Simulation summary

According to DFT-PBEsol, polar orthorhombic (Pca21) HfO2 with Dy on 6.25% of the cation sites and compensating vacancies on 1.56% of the O sites (stress-free, one quasi-random Hf30Dy2O63 cell, single domain, axis 1 the long one and 3 along the polarization as counted from fluorite) (remark: not checked against measurements) has an elastic tensor component C44 of 85 GPa, an elastic tensor component C55 of 80 GPa and an elastic tensor component C66 of 118 GPa.

At the r²SCAN+rVV10 level, polar orthorhombic (Pca21) ZrO2 with Sc on 6.25% of the cation sites and compensating vacancies on 1.56% of the O sites (stress-free, one quasi-random Zr30Sc2O63 cell, single domain, axis 1 the long one and 3 along the polarization as counted from fluorite) (remark: not checked against measurements) shows an elastic tensor component C44 of 81 GPa, an elastic tensor component C55 of 81 GPa and an elastic tensor component C66 of 115 GPa.

At the DFT-PBEsol level, tin-doped ZrO2 in the polar Pca2_1 phase, Sn on 12.5% of cation sites (stress-free, one quasi-random Zr28Sn4O64 cell, single domain, axis 1 the long one and 3 along the polarization as counted from fluorite) (remark: not checked against measurements) shows an elastic tensor component C44 of 79 GPa, an elastic tensor component C55 of 70 GPa and an elastic tensor component C66 of 112 GPa.

At the r²SCAN+rVV10 level, cerium-doped Hf0.25Zr0.75O2 in the polar Pca2_1 phase, Ce on 6.25% of cation sites (stress-free, one quasi-random Zr23Hf7Ce2O64 cell, single domain, axis 1 the long one and 3 along the polarization as counted from fluorite) (remark: not checked against measurements) shows an elastic tensor component C44 of 87 GPa, an elastic tensor component C55 of 87 GPa and an elastic tensor component C66 of 123 GPa.

According to r²SCAN+rVV10, Hf0.25Zr0.75O2 in the polar orthorhombic phase (space group Pca2_1, No. 29) with uncompensated V_O on 1.56% of O sites (stress-free, one quasi-random Zr24Hf8O63 cell, single domain, axis 1 the long one and 3 along the polarization as counted from fluorite) (remark: not checked against measurements) has an elastic tensor component C44 of 90 GPa, an elastic tensor component C55 of 93 GPa and an elastic tensor component C66 of 131 GPa.

According to DFT (LDA), titanium-doped ZrO2 in the polar Pca2_1 phase, Ti on 6.25% of cation sites (stress-free, one quasi-random Zr30Ti2O64 cell, single domain, axis 1 the long one and 3 along the polarization as counted from fluorite) (remark: not checked against measurements) has an elastic tensor component C44 of 84 GPa, an elastic tensor component C55 of 88 GPa and an elastic tensor component C66 of 128 GPa.

At the DFT-PBEsol level, polar orthorhombic (Pca2_1) HfO2, Zr on 75% of cation sites, dopants filling adjacent cation planes in turn, planes normal to the polar phase's c axis (stress-free, Zr24Hf8O64 cell, single domain, axis 1 the long one and 3 along the polarization as counted from fluorite) (remark: not checked against measurements) shows an elastic tensor component C44 of 84 GPa, an elastic tensor component C55 of 87 GPa and an elastic tensor component C66 of 125 GPa.

At the DFT-r2SCAN level, polar orthorhombic (Pca21) HfO2 with Gd on 6.25% of the cation sites and compensating vacancies on 1.56% of the O sites ((001) film at +2% biaxial strain, one quasi-random Hf30Gd2O63 cell, single domain, axis 1 the long one and 3 along the polarization as counted from fluorite) (remark: not checked against measurements) shows an elastic tensor component C44 of 83 GPa, an elastic tensor component C55 of 51 GPa and an elastic tensor component C66 of 94 GPa.

At the DFT-HSE06 level, polar orthorhombic (Pca21) ZrO2 with Ge on 3.12% of the cation sites and Ti on 3.12% of the cation sites (stress-free, one quasi-random Zr30GeTiO64 cell, single domain, axis 1 the long one and 3 along the polarization as counted from fluorite) (remark: not checked against measurements) shows an elastic tensor component C44 of 81 GPa, an elastic tensor component C55 of 58 GPa and an elastic tensor component C66 of 102 GPa.

According to DFT-HSE06, polar orthorhombic (Pca21) ZrO2 with Yb on 6.25% of the cation sites and compensating vacancies on 1.56% of the O sites (stress-free, one quasi-random Zr30Yb2O63 cell, single domain, axis 1 the long one and 3 along the polarization as counted from fluorite) (remark: not checked against measurements) has an elastic tensor component C44 of 83 GPa, an elastic tensor component C55 of 71 GPa and an elastic tensor component C66 of 108 GPa.

According to DFT-r2SCAN, polar Pca2₁ orthorhombic Hf0.5Zr0.5O2 ((001) film at +3% biaxial strain, one quasi-random Hf16Zr16O64 cell, single domain, axis 1 the long one and 3 along the polarization as counted from fluorite) (remark: not checked against measurements) has an elastic tensor component C44 of 81 GPa, an elastic tensor component C55 of 36 GPa and an elastic tensor component C66 of 82 GPa.

According to DFT-HSE06, polar orthorhombic (Pca21) Hf0.5Zr0.5O2 with Dy on 18.8% of the cation sites and compensating vacancies on 4.69% of the O sites (stress-free, one quasi-random Hf13Zr13Dy6O61 cell, single domain, axis 1 the long one and 3 along the polarization as counted from fluorite) (remark: not checked against measurements; the polar phase is strongly distorted; a more distorted form of the stress-free polar phase is lower) has an elastic tensor component C44 of 59 GPa, an elastic tensor component C55 of 64 GPa and an elastic tensor component C66 of 78 GPa.

According to DFT-PBEsol, polar orthorhombic (Pca21) Hf0.5Zr0.5O2 with Mg on 6.25% of the cation sites and compensating vacancies on 3.12% of the O sites ((001) film at 0% biaxial strain, one quasi-random Hf15Zr15Mg2O62 cell, single domain, axis 1 the long one and 3 along the polarization as counted from fluorite) (remark: not checked against measurements) has an elastic tensor component C44 of 70 GPa, an elastic tensor component C55 of 73 GPa and an elastic tensor component C66 of 98 GPa.

According to DFT-PBEsol, germanium-doped ZrO2 in the polar Pca2_1 phase, Ge on 6.25% of cation sites ((111) film at +2% biaxial strain, one quasi-random Zr30Ge2O64 cell, single domain, axis 1 the long one and 3 along the polarization as counted from fluorite) (remark: not checked against measurements) has an elastic tensor component C44 of 69 GPa, an elastic tensor component C55 of 22 GPa and an elastic tensor component C66 of 74 GPa.

According to r²SCAN+rVV10, titanium-doped Hf0.5Zr0.5O2 in the polar Pca2_1 phase, Ti on 6.25% of cation sites ((111) film at +3% biaxial strain, one quasi-random Hf15Zr15Ti2O64 cell, single domain, axis 1 the long one and 3 along the polarization as counted from fluorite) (remark: not checked against measurements; linear only in small strains) has an elastic tensor component C44 of 72 GPa, an elastic tensor component C55 of -202 GPa and an elastic tensor component C66 of 76 GPa.

According to DFT-PBEsol, polar orthorhombic (Pca21) Hf0.5Zr0.5O2 with Si on 9.38% of the cation sites (stress-free, one quasi-random Zr15Hf14Si3O64 cell, single domain, axis 1 the long one and 3 along the polarization as counted from fluorite) (remark: not checked against measurements) has an elastic tensor component C44 of 70 GPa, an elastic tensor component C55 of 40 GPa and an elastic tensor component C66 of 86 GPa.

According to DFT (LDA), polar orthorhombic (Pca21) ZrO2 with Gd on 6.25% of the cation sites and compensating vacancies on 1.56% of the O sites ((111) film at 0% biaxial strain, one quasi-random Zr30Gd2O63 cell, single domain, axis 1 the long one and 3 along the polarization as counted from fluorite) (remark: not checked against measurements) has an elastic tensor component C44 of 72 GPa, an elastic tensor component C55 of 76 GPa and an elastic tensor component C66 of 112 GPa.

At the r²SCAN+rVV10 level, polar orthorhombic (Pca21) HfO2 with Al on 18.8% of the cation sites and compensating vacancies on 4.69% of the O sites (stress-free, one quasi-random Hf26Al6O61 cell, single domain, axis 1 the long one and 3 along the polarization as counted from fluorite) (remark: not checked against measurements; the polar phase is strongly distorted) shows an elastic tensor component C44 of 63 GPa, an elastic tensor component C55 of 22 GPa and an elastic tensor component C66 of 82 GPa.

At the DFT-HSE06 level, Pca2_1 ZrO2:(Y,Ce) with 6.25% Y and 3.12% Ce on the cation sublattice and 1.56% charge-compensating V_O on the O sublattice (stress-free, one quasi-random Zr29Y2CeO63 cell, single domain, axis 1 the long one and 3 along the polarization as counted from fluorite) (remark: not checked against measurements) shows an elastic tensor component C44 of 80 GPa, an elastic tensor component C55 of 69 GPa and an elastic tensor component C66 of 103 GPa.

At the DFT (LDA) level, polar orthorhombic (Pca21) Hf0.5Zr0.5O2 with Sm on 12.5% of the cation sites and compensating vacancies on 3.12% of the O sites (stress-free, one quasi-random Hf14Zr14Sm4O62 cell, single domain, axis 1 the long one and 3 along the polarization as counted from fluorite) (remark: not checked against measurements; the polar phase is strongly distorted) shows an elastic tensor component C44 of 62 GPa, an elastic tensor component C55 of 67 GPa and an elastic tensor component C66 of 84 GPa.

According to DFT (LDA), ZrO2 (polar orthorhombic, No. 29) doped with Gd on 3.12% of cation sites and F on 1.56% of anion sites (stress-free, one quasi-random Zr31GdO63F cell, single domain, axis 1 the long one and 3 along the polarization as counted from fluorite) (remark: not checked against measurements) has an elastic tensor component C44 of 85 GPa, an elastic tensor component C55 of 91 GPa and an elastic tensor component C66 of 126 GPa.

According to r²SCAN+rVV10, polar orthorhombic (Pca21) ZrO2 with Be on 9.38% of the cation sites and compensating vacancies on 4.69% of the O sites (stress-free, one quasi-random Zr29Be3O61 cell, single domain, axis 1 the long one and 3 along the polarization as counted from fluorite) (remark: not checked against measurements; a more distorted form of the stress-free polar phase is lower) has an elastic tensor component C44 of 65 GPa, an elastic tensor component C55 of 65 GPa and an elastic tensor component C66 of 83 GPa.

At the r²SCAN+rVV10 level, polar orthorhombic (Pca21) ZrO2 with Al on 6.25% of the cation sites and Ta on 6.25% of the cation sites ((001) film at 0% biaxial strain, one quasi-random Zr28Al2Ta2O64 cell, single domain, axis 1 the long one and 3 along the polarization as counted from fluorite) (remark: not checked against measurements) shows an elastic tensor component C44 of 83 GPa, an elastic tensor component C55 of 71 GPa and an elastic tensor component C66 of 112 GPa.

According to DFT-r2SCAN, polar orthorhombic (Pca21) ZrO2 with Pb on 3.12% of the cation sites and compensating vacancies on 1.56% of the O sites (stress-free, one quasi-random Zr31PbO63 cell, single domain, axis 1 the long one and 3 along the polarization as counted from fluorite) (remark: not checked against measurements) has an elastic tensor component C44 of 82 GPa, an elastic tensor component C55 of 78 GPa and an elastic tensor component C66 of 109 GPa.

According to DFT (LDA), tin-doped HfO2 in the polar Pca2_1 phase, Sn on 25% of cation sites (stress-free, one quasi-random Hf24Sn8O64 cell, single domain, axis 1 the long one and 3 along the polarization as counted from fluorite) (remark: not checked against measurements) has an elastic tensor component C44 of 93 GPa, an elastic tensor component C55 of 79 GPa and an elastic tensor component C66 of 129 GPa.

At the DFT-r2SCAN level, polar orthorhombic (Pca21) Hf0.5Zr0.5O2 with La on 6.25% of the cation sites and compensating vacancies on 1.56% of the O sites ((001) film at 0% biaxial strain, one quasi-random Hf15Zr15La2O63 cell, single domain, axis 1 the long one and 3 along the polarization as counted from fluorite) (remark: not checked against measurements) shows an elastic tensor component C44 of 85 GPa, an elastic tensor component C55 of 75 GPa and an elastic tensor component C66 of 109 GPa.

At the r²SCAN+rVV10 level, polar orthorhombic (Pca21) ZrO2 with Sc on 6.25% of the cation sites and compensating vacancies on 1.56% of the O sites ((111) film at -1% biaxial strain, one quasi-random Zr30Sc2O63 cell, single domain, axis 1 the long one and 3 along the polarization as counted from fluorite) (remark: not checked against measurements) shows an elastic tensor component C44 of 83 GPa, an elastic tensor component C55 of 87 GPa and an elastic tensor component C66 of 120 GPa.

According to DFT-HSE06, Pca2_1 Hf0.5Zr0.5O2:V with 12.5% V and 3.12% charge-compensating vacancies, both on the cation sublattice (stress-free, one quasi-random Zr14Hf13V4O64 cell, single domain, axis 1 the long one and 3 along the polarization as counted from fluorite) (remark: not checked against measurements; the polar phase is strongly distorted) has an elastic tensor component C44 of 64 GPa, an elastic tensor component C55 of 22 GPa and an elastic tensor component C66 of 58 GPa.

According to DFT-PBEsol, polar orthorhombic (Pca21) ZrO2 with La on 3.12% of the cation sites, Al on 3.12% of the cation sites and compensating vacancies on 1.56% of the O sites (stress-free, one quasi-random Zr30LaAlO63 cell, single domain, axis 1 the long one and 3 along the polarization as counted from fluorite) (remark: not checked against measurements) has an elastic tensor component C44 of 79 GPa, an elastic tensor component C55 of 78 GPa and an elastic tensor component C66 of 108 GPa.

According to r²SCAN+rVV10, tin-doped HfO2 in the polar Pca2_1 phase, Sn on 18.8% of cation sites (stress-free, one quasi-random Hf26Sn6O64 cell, single domain, axis 1 the long one and 3 along the polarization as counted from fluorite) (remark: not checked against measurements) has an elastic tensor component C44 of 94 GPa, an elastic tensor component C55 of 76 GPa and an elastic tensor component C66 of 129 GPa.

According to DFT (LDA), polar orthorhombic (Pca21) ZrO2 with Zn on 3.12% of the cation sites and compensating vacancies on 1.56% of the O sites ((001) film at -2% biaxial strain, one quasi-random Zr31ZnO63 cell, single domain, axis 1 the long one and 3 along the polarization as counted from fluorite) (remark: not checked against measurements) has an elastic tensor component C44 of 80 GPa, an elastic tensor component C55 of 89 GPa and an elastic tensor component C66 of 132 GPa.

According to DFT (LDA), polar orthorhombic (Pca21) Hf0.5Zr0.5O2 with Ca on 6.25% of the cation sites and compensating vacancies on 3.12% of the O sites ((001) film at +2% biaxial strain, one quasi-random Hf15Zr15Ca2O62 cell, single domain, axis 1 the long one and 3 along the polarization as counted from fluorite) (remark: not checked against measurements) has an elastic tensor component C44 of 79 GPa, an elastic tensor component C55 of 69 GPa and an elastic tensor component C66 of 96 GPa.